Computed values

We ran DFT (r2SCAN) on the (101) surface of Cu5ZrSc4 [P4/mmm, no. 123] (12.6 Å film) and found that its density of states within about 0.2 eV of the Fermi level is 0.852 states/eV per atom.
When the (100) surface of Sn6Cu4AuCo [C2/m, no. 12] (12.5 Å film) is calculated with DFT (r2SCAN), the density of states within about 0.2 eV of the Fermi level is 0.526 states/eV per atom.
We ran r²SCAN+D3(BJ) on the (100) surface of Al2ZnW [I-4m2, no. 119] (5.5 Å film) and found that its density of states within about 0.2 eV of the Fermi level is 0.740 states/eV per atom.
We ran DFT (r2SCAN) on the (110) surface of Pd2Nb [I4/mmm, no. 139] (4.7 Å film) and found that its density of states within about 0.2 eV of the Fermi level is 0.873 states/eV per atom.
We ran DFT-PBEsol on CoRhMgSi [F-43m, no. 216] and found that its density of states within about 0.2 eV of the Fermi level is 0.450 states/eV per atom, its mean Fermi velocity is 3.397 10⁵ m/s, its shear modulus (Hill average) is 78.16 GPa, its Young's modulus (Hill average) is 206.2 GPa, its elastic constant C11 is 279.2 GPa and its elastic constant C12 is 145.9 GPa.
We ran DFT (r2SCAN) on a (110) film of Ti2VSn (about 12 Å thick (on the ordered crystal's own axes), with Si for the outermost Sn) (remark: doubtful: the cells may be in different spin or electronic states, so their differences needn't come from the stated change) and found that its density of states within about 0.2 eV of the Fermi level is 0.633 states/eV per atom.
We ran hybrid DFT (HSE06) on the (100) surface of CuAg4 [C2/m, no. 12] (9.4 Å film) and found that its density of states within about 0.2 eV of the Fermi level is 0.233 states/eV per atom.
We ran DFT (r2SCAN) on the (100) surface of In3Ag2 [C2/m, no. 12] (13.5 Å film) and found that its density of states within about 0.2 eV of the Fermi level is 0.358 states/eV per atom.
We ran r²SCAN+SOC on Al3AuLa3Si2 [P-62m, no. 189] and found that its density of states within about 0.2 eV of the Fermi level is 0.448 states/eV per atom.
When Pt3Co [I4/mmm, no. 139] is calculated with DFT-PBEsol, the density of states within about 0.2 eV of the Fermi level is 1.269 states/eV per atom, the mean Fermi velocity is 3.217 10⁵ m/s, the spin polarisation near the Fermi level is -19.72 %, the shear modulus (Hill average) is 103.2 GPa, the Young's modulus (Hill average) is 274.2 GPa and the elastic constant C11 is 360.0 GPa.
We ran DFT-PBEsol on the (100) surface of TiGdO3 [Pnma, no. 62] (5.6 Å film) and found that its density of states within about 0.2 eV of the Fermi level is 0.395 states/eV per atom, its spin polarisation near the Fermi level is -94.04 % and its largest spin moment on one atom is 6.713 μB.
When the (001) surface of UB12 [Fm-3m] (3.7 Å film) is calculated with rVV10, the density of states within about 0.2 eV of the Fermi level is 0.669 states/eV per atom.
When the (10-11) surface of RuV2 [P-3m1, no. 164] (10.7 Å film) is calculated with DFT-PBEsol, the density of states within about 0.2 eV of the Fermi level is 0.944 states/eV per atom.
We ran DFT (r2SCAN) on the (110) surface of TiPtCuAl [F-43m] (10.8 Å film) and found that its density of states within about 0.2 eV of the Fermi level is 0.485 states/eV per atom.
When the (110) surface of TiMnIrZn [F-43m] (4.2 Å film) is calculated with DFT (LDA) (remark: doubtful), the density of states within about 0.2 eV of the Fermi level is 0.988 states/eV per atom, the spin polarisation near the Fermi level is -44.45 % and the largest spin moment on one atom is 3.236 μB.
When the (100) surface of Au4Pd2Sr [I4/mmm, no. 139] (10.4 Å film) is calculated with DFT-PBEsol, the density of states within about 0.2 eV of the Fermi level is 0.416 states/eV per atom.
We ran HSE12s on the (110) surface of CuAg9 [Pmmm, no. 47] (4.6 Å film) and found that its density of states within about 0.2 eV of the Fermi level is 0.234 states/eV per atom.
When the (11-20) surface of Zr2B [R3m, no. 160] (6.3 Å film) is calculated with DFT (r2SCAN) (remark: doubtful: the cells may differ in a second way, such as a distortion that only some of them made, so their differences needn't come from the stated change), the density of states within about 0.2 eV of the Fermi level is 0.905 states/eV per atom.
We ran r²SCAN+SOC on the (010) surface of Al3AgTi2 [Cmmm, no. 65] (12.4 Å film) and found that its density of states within about 0.2 eV of the Fermi level is 0.654 states/eV per atom.
When the (100) surface of Zn3Ni2Hf2 [C2/m, no. 12] (4.1 Å film) is calculated with optPBE-vdW, the density of states within about 0.2 eV of the Fermi level is 0.931 states/eV per atom.
We ran DFT (LDA) on the (0001) surface of Ni2IrSc4 [R-3m, no. 166] (21.5 Å film) and found that its density of states within about 0.2 eV of the Fermi level is 0.567 states/eV per atom.
When MgPtIn [I4mm] is calculated with hybrid DFT (HSE06), the density of states within about 0.2 eV of the Fermi level is 0.258 states/eV per atom and the mean Fermi velocity is 10.06 10⁵ m/s.
When a thin (110)-oriented layer of In2MgSr3 (about 9 Å thick, with Al for the outermost In) is calculated with SOGGA (remark: doubtful), the density of states within about 0.2 eV of the Fermi level is 0.947 states/eV per atom.
We ran hybrid DFT (HSE06) on MoNiAu2 [P4mm] and found that its density of states within about 0.2 eV of the Fermi level is 0.559 states/eV per atom and its mean Fermi velocity is 4.982 10⁵ m/s.
We ran DFT-PBEsol on the (10-10) surface of PtV3Zr2 [P6_3/mmc, no. 194] (13.2 Å film) and found that its density of states within about 0.2 eV of the Fermi level is 1.249 states/eV per atom.
We ran DFT (LDA) on the (10-10) surface of Cu2Ni [P-3m1, no. 164] (10.8 Å film) and found that its density of states within about 0.2 eV of the Fermi level is 0.688 states/eV per atom.
When FeCo2 [C2/m] is calculated with HISS, the density of states within about 0.2 eV of the Fermi level is 0.288 states/eV per atom, the spin polarisation near the Fermi level is -23.64 % and the largest spin moment on one atom is 3.201 μB.
We ran DFT (LDA) on Al3GaPSb3 [R3m, no. 160] and found that its density of states within about 0.2 eV of the Fermi level is 0.043 states/eV per atom.
We ran HSEsol on the (11-20) surface of TiV3C2P2 [P3m1] (7.6 Å film) and found that its density of states within about 0.2 eV of the Fermi level is 0.376 states/eV per atom.
When the (11-20) surface of NbHfVC3 [P3m1, no. 156] (9.4 Å film) is calculated with hybrid DFT (HSE06), the density of states within about 0.2 eV of the Fermi level is 0.303 states/eV per atom.
We ran DFT (r2SCAN) on the (11-20) surface of TiTa2SiC4 [P3m1, no. 156] (8.2 Å film) and found that its density of states within about 0.2 eV of the Fermi level is 0.380 states/eV per atom.
We ran DFT (r2SCAN) on the (101) surface of Co5NbSc4 [P4/mmm, no. 123] (12.1 Å film) and found that its density of states within about 0.2 eV of the Fermi level is 0.509 states/eV per atom, its spin polarisation near the Fermi level is 33.73 % and its largest spin moment on one atom is 1.967 μB.